CCSD(T)//ωB97X-D3(BJ) run on unimolecular gas-phase decomposition of Ni(OH) to Ni + OH (remark: not checked against measurements; spin-contaminated) finished: bond dissociation energy at 0 K = 3.45 eV
r2SCAN run on Rh (space group #225), bound vacancy–bromine pair, Br coordinated by 12 Rh, vacancy formation energy included, Br from HBr releasing H₂ (remark: not checked against measurements) finished: solution energy (without zero-point energy) = 3.43 eV, solution energy (with zero-point energy) = 3.41 eV
LAK on r²SCAN geometries run on a-In–Ga–Zn–O with cation ratio In:Ga:Zn = 4:1:1, In atom (bonded to 6 O at 2.06 to 2.33 Å) (the lower in coupling of 2 such), pristine structure from quench run 4 (remark: such values missed their lab check, which had only other elements; a learned potential made the glass) finished: quadrupole coupling C_Q of ¹¹⁵In = -242 MHz
rev-vdW-DF2//r²SCAN+rVV10 run on amorphous InGaZnO₄ with 6.9 OH/nm², reaction O-H* + O-ZnEt* → (O)2Zn* + C2H6 (later ligand exchange; following O-H* + ZnEt2 → O-ZnEt* + C2H6; the grafted Zn is bonded to two O of the surface), slab model with a 1.16 nm² lateral cell (remark: r2SCAN+rVV10 missed its lab check on barriers; a higher saddle may lie on the way; may be largely strain; one patch of a glass that a learned potential made) finished: activation barrier = 1.67 eV, reverse barrier (from the adsorbed products) = 0.85 eV
r²SCAN+rVV10//rev-vdW-DF2 run on surface step C₂H₂* + O* → CHC* + OH* on the (10-11) face of ruthenium (remark: not checked against measurements) finished: reaction energy (each species adsorbed separately) = 0.25 eV
LDA run on polar orthorhombic (Pca21) HfO2 with Al on 6.25% of the cation sites and compensating vacancies on 1.56% of the O sites, (001) film at -3% biaxial strain, one quasi-random Hf30Al2O63 cell, single domain, axis 1 the long one and 3 along the polarization as counted from fluorite (remark: not checked against measurements) finished: elastic constant C44 = 81 GPa, elastic constant C55 = 88 GPa, elastic constant C66 = 140 GPa
r2SCAN run on a-In–Ga–Zn–O with cation ratio In:Ga:Zn = 1:2:1, O atom (bonded to 1 In and 2 Ga; 2.82 Å from the defect) at interstitial H (charge +1; as a hydroxyl; nearest metals Zn at 2.4 Å, In at 2.6 Å, In at 2.6 Å, Ga at 2.9 Å and Ga at 3.0 Å) (remark: not checked against measurements; a learned potential made the glass; without the cell's charged background, about 0.2 eV higher per unit of positive charge; with the core hole its sign may differ) finished: initial-state O 1s binding-energy shift (relative to its element's mean in the defect-free film) = 0.09 eV, initial-state O 1s binding-energy shift (relative to the same atom without the defect) = 1.18 eV
ωB97M-V//r²SCAN+rVV10 with a CCSD(T) cluster correction run on amorphous Si2N2O with 1.7 NH2, 3.4 OH and 3.4 NH per nm², reaction O-H* + SiH3Cl → O-SiH3* + HCl, 1.18 nm² cell (remark: r2SCAN+rVV10 missed its lab check on barriers; its edge-sharing tetrahedra may be unusually reactive; one patch of a glass that a learned potential made; the slab has a lower form) finished: transition-state energy (relative to the separated reactants) = 0.26 eV
r²SCAN ΔSCF on r²SCAN+rVV10 geometries run on α-cristobalite SiO2(101) with 4.9 single silanols per nm², C atom (in C3H8Si; bonded to 3 H and Si; one of 2 alike) of the adsorbed product of the step O-SiMe3* + H → O-SiMe2(CH2)* + H2 (earlier: SiMe3(NMe2) binds at O-H and loses NMe2 as HNMe2), coverage 0.61 per nm² (remark: its lab check passed, but had no case like this; the product may have lower forms) finished: core-level C 1s binding energy (from the vacuum level of the adsorbate-free surface, calibrated to one measured line) = 289.73 eV
harmonic transition-state theory on RPBE//rev-vdW-DF2 run on the reaction CH2CHCHCH2* + O* → CH2CHCCH2* + OH* on Mo(110) finished: log10 of the forward rate constant in s⁻¹ (200 °C, per site at unit coverages) = -1.0, log10 of the forward rate constant in s⁻¹ (300 °C, per site at unit coverages) = 1.5, log10 of the forward rate constant in s⁻¹ (400 °C, per site at unit coverages) = 3.2, log10 of the backward rate constant in s⁻¹ (300 °C, per site at unit coverages) = 6.3
r2SCAN run on the Ru vacancy on Si-terminated CsCl-type RuSi(210), ideal cut, lowest-energy termination (remark: this method missed its lab check on pure metals' adatoms; this ideal face wouldn't be stable in equilibrium) finished: migration barrier (along [001]) = 0.95 eV
CCSD(T)//ωB97X-D3(BJ) run on gas-phase dissociative ionization e⁻ + SiCl(OMe)2 → SiCl(OMe) + OCH3⁺ (rearranged) + 2 e⁻ (remark: not checked against measurements) finished: thermochemical threshold energy at 0 K = 10.02 eV
ωB97M-V//r²SCAN+rVV10 with a CCSD(T) cluster correction run on NH₂/NH-terminated β-Si₃N₄(0001) (6.0 and 6.0 nm⁻², respectively), etch step (*N)2(*NH)Si(NH2) + H2O(g) → (*N)2Si(NH2)(OH)···*NH2 (H2O adding across the Si-N back bond (to *NH)), periodic surface cell, 1.50 nm² in area (remark: not checked against measurements) finished: adsorption energy before reaction (negative if bound) = -0.39 eV, reaction energy (from the separated reactants to the product) = 1.07 eV
LAK ΔSCF on r²SCAN geometries run on amorphous Al2O3 between Mo(110) electrodes with 6.2 more O per nm², O atom (bonded to 3 Al at 1.77 to 1.87 Å; 4.7 Å into the amorphous Al2O3 from the electrode's outer plane) in a stack (remark: atoms' shifts narrowly missed their lab check; one small model of the interface; the stack has a lower, rebuilt form; the shift's zero is unsure by a few tenths of an eV) finished: core-level O 1s binding-energy shift (relative to the mean line 3 to 5.5 Å from the metal in the amorphous Al2O3) = 0.10 eV
ωB97M-V//ωB97X-D3(BJ) run on gaseous FeI2(CO), name: carbonyldiiodoiron finished: ground-state spin multiplicity = 5
PBEsol run on zinc- and hafnium-codoped wurtzite AlN, with 16.7% and 16.7% of cation sites occupied, respectively, single-domain (0001) epitaxial film, -1% biaxial strain, alloy modeled by one Al₃₂Zn₈Hf₈N₄₈ SQS (remark: the same calculation in r2SCAN+rVV10 missed its lab check) finished: piezoelectric constant d33,f of a clamped film (along its normal) = 7.30 pm/V
LDA on PBEsol geometries run on Pd₂Si (space group #189), Pd randomly substituted for Si, defect-to-lattice-site ratio 12.2:100, corresponding to 37% of the silicon positions (remark: the lattice partly rebuilt itself on relaxing; a cell changed shape, which a film might not allow) finished: density of states at the Fermi level = 0.48 states/(eV atom)
ωB97M-V//ωB97X-D3(BJ) run on the gas-phase ion-pair formation e⁻ + TiBr → Ti⁺ + Br⁻ + e⁻ (remark: not checked against measurements; unsure, as CCSD(T) disagrees) finished: thermochemical threshold energy at 0 K = 6.98 eV
r²SCAN+rVV10 run on Nd-doped wurtzite AlN with Nd on 33.3% of cation sites, fully relaxed, single Al₃₂Nd₁₆N₄₈ SQS finished: density = 5.083 g/cm³, effective polar phonon frequency (perpendicular to c) = 475 cm-1, effective polar phonon frequency (along c) = 420 cm-1
PBEsol + dilute-defect thermodynamics run on CoSi (space group P213), 0.2 at.% excess Si (remark: the same calculation in r2SCAN missed its lab check on diffusion in compounds) finished: effective activation energy at 300 °C of diffusion by the Co vacancy, formation plus migration = 3.36 eV, effective activation energy at 300 °C of diffusion by the Si vacancy, formation plus migration = 4.29 eV, effective activation energy at 300 °C of diffusion by the Co antisite-vacancy pair, formation plus migration = 8.32 eV, effective activation energy at 300 °C of diffusion by the Si antisite-vacancy pair, formation plus migration = 4.54 eV, effective activation energy at 300 °C of diffusion by the Co interstitial, formation plus migration = 7.17 eV, effective activation energy at 300 °C of diffusion by the Si interstitial, formation plus migration = 5.83 eV
ωB97X-D3(BJ) run on gaseous ZrCl2(OH)2, name: dichlorodihydroxozirconium finished: Zr-Cl distance (center to ligand) = 2.355 Å, Zr-O distance (center to ligand) = 1.898 Å, Cl-Zr-Cl angle = 110 degrees, Cl-Zr-O angle = 109 degrees, O-Zr-O angle = 111 degrees
r2SCAN run on rock salt Al0.67Sc0.33N with Ga on 16.7% of the cation sites, stress-free, one quasi-random Al24Sc16Ga8N48 cell finished: lattice constant a = 4.246 Å
r²SCAN+rVV10 run on Pt(001)/P4mm-BaTiO₃(001)/Pt(001) junction in short circuit, film: 16 cation layers, terminations: TiO₂ (bottom) and BaO (top), electrodes: fcc Pt strained to the film, model: abrupt single-domain, polarization: up, spontaneously reversed from down (remark: not checked against measurements) finished: out-of-plane electric field in the film (negative if it opposes the polarization) = 2.1 MV/cm
PBEsol ΔSCF on r²SCAN+rVV10 geometries run on bare, unpassivated (001) surface of the monoclinic polymorph of HfO₂, surface Hf atom (bonded to 5 O, and to S of the adsorbate; 0.8 Å below the adsorbate-free surface's top heavy atom) beside intact adsorbed EtSH, θ = 0.95 nm⁻² (remark: its lab check passed, but had no case like this; the surface is metastable, as it has a lower form; at best metastable, as a reacted form is lower; less sure for a transition metal in a compound) finished: core-level Hf 4f7/2 binding-energy shift (relative to the substrate's own line) = -0.06 eV